| formula | space group | case | theory | mean outward relaxation of the nearest neighbours around the defect [Å] | largest displacement magnitude among host-lattice atoms [Å] |
|---|---|---|---|---|---|
| Cd4SSe3 | P3m1 | neutral missing S atom, periodic cell with 32 atoms | DFT (r2SCAN) | -0.195 | 0.779 |
| TiSiO4 | Cmmm | neutral missing Si atom, -2% biaxial epitaxial strain on (001) (ordered-phase indexing), 24-atom simulation cell | DFT (PBE) | 0.234 | 0.477 |
| Cd2TeSe | P-4m2 | neutral Te vacancy, 32-atom cell | DFT (PBE) | -0.116 | 0.849 |
| Mg2SnSiN4 | I-4 | neutral missing Sn atom, periodic cell with 32 atoms | DFT (LDA) | 0.252 | 0.252 |
| InSb | - | neutral antisite Sb on the In sublattice, periodic cell with 32 atoms | DFT (PBE) | 0.079 | 0.079 |
| Mg2AsBr | R3m | neutral missing Mg atom (3-fold site), periodic cell with 28 atoms | DFT (PBEsol) | -0.427 | 0.429 |
| HgZn5Se6 | Pm | neutral missing Se atom (site 2 of 6), periodic cell with 24 atoms | DFT (r2SCAN) | -0.205 | 0.801 |
| Ge3Si3N8 | C2 | neutral Ge vacancy (site 1 of 2), 28-atom cell | DFT (PBEsol) | 0.056 | 0.147 |
| Mg4ZrTiO8 | C2/m | neutral missing O atom (next to 3 Mg and 1 Ti), periodic cell with 28 atoms | DFT (PBEsol) | 0.007 | 0.145 |
| Si3CGe2 | I-4m2 | neutral missing Ge atom, periodic cell with 30 atoms | DFT (LDA) | -0.381 | 0.554 |
| B3N2P | Cm | neutral missing P atom (site 2 of 2), periodic cell with 36 atoms | DFT (PBE) | -0.153 | 0.420 |
| Zn4Se2TeS | I-42m | neutral missing Se atom, periodic cell with 32 atoms | DFT (r2SCAN) | -0.072 | 0.948 |
| MgZn5O6 | P3m1 | neutral antisite Mg on the Zn sublattice (site 5 of 5), periodic cell with 36 atoms | DFT (r2SCAN) | -0.015 | 0.021 |
| Ga2AlAsSb2 | Imm2 | neutral antisite Sb on the Al sublattice, periodic cell with 30 atoms | DFT (PBEsol) | 0.239 | 0.365 |
| SrTiO3 | Amm2 | neutral missing O atom (site 1 of 2), periodic cell with 40 atoms | DFT (PBEsol) | 0.091 | 0.275 |
| YScIn2N4 | R-3m | neutral antisite Y on the Sc sublattice, periodic cell with 32 atoms | DFT (PBE) | 0.065 | 0.065 |